DFT results

Mo(CH₂CHCH₂)(CO)₂* on Mo(111) was studied in rev-vdW-DF2, where its shortest Mo(adsorbate)–Mo(surface) bond length equals 2.67 Å, its shortest interfacial C–Mo bond, adsorbate C to surface Mo equals 2.06 Å, its shortest interfacial O–Mo bond, adsorbate O to surface Mo equals 2.19 Å, its longest Mo–C bond in the adsorbed species equals 2.35 Å, its C–C bond distance in the adsorbate equals 1.45 Å and its d(C–O) in the adsorbate equals 1.32 Å.
Within rev-vdW-DF2, Mo(PF₃)* on the Mo/N-terminated β-Mo₂N(001) surface is found to have a shortest Mo(adsorbate)–Mo(surface) bond length of 2.33 Å, a shortest interfacial P–Mo bond, adsorbate P to surface Mo of 3.05 Å, a d(Mo–P) in the adsorbate of 2.36 Å and a d(F–P) in the adsorbate of 1.60 Å.